Simulation summary

Calculations on ordered MgS₀.₈Te₀.₂ (I4̄m2) (+2.25% equibiaxial strain in (001), other strain components zero) with PBEsol yield a calculated band-gap energy of 1.6 eV.
With r²SCAN+rVV10, we obtain for MnNi₇ (Fm3̄m) (-2.25% equibiaxial strain in (001), other strain components zero) a calculated band-gap energy of 0.0 eV.
With r2SCAN, we obtain for Y₂Ga₂AlN₅ (R3m) a calculated band-gap energy of 1.9 eV.
With HSE06, we obtain for NbZn₂Si (P4/mmm) a calculated band-gap energy of 0.0 eV.